First-principles data

Pt2Mo-type MoNi2 (space group Immm) (-4.5% biaxial strain in the (001) plane) was studied in PBEsol, where its computed E_gap equals 0.00 eV. 2H delafossite AuAlO2 was studied in HSE12s, where its computed E_gap equals 1.91 eV. cubic Rb2BiIO6 (space group Fm-3m, cubic) was studied in r2SCAN (remark: doubtful: two programs disagree under PBEsol), where its computed E_gap equals 1.69 eV. AlBNP (space group P3m1) (-0.75% biaxial strain in the (0001) plane) was studied in GLLB-SC, where its computed E_gap equals 2.17 eV. Within revTPSS, monoclinic magnesium tetraphosphide (MgP4) (space group P21/c, monoclinic) is found to have a computed E_gap of 0.63 eV. Within HSE06, tetragonal Co2HfSi2 (space group I4/mmm, tetragonal) (+3.6% shear strain between [100] and [001]) is found to have a computed E_gap of 0.00 eV. orthorhombic ordered Zr0.25Ti0.25Hf0.5O2 (space group Immm, orthorhombic) was studied in DD-RSH-CAM+SOC, where its computed E_gap equals 5.46 eV. Within DD-r²SCANH+SOC, Be2CdZnS4 (space group P3m1) is found to have a computed E_gap of 3.58 eV.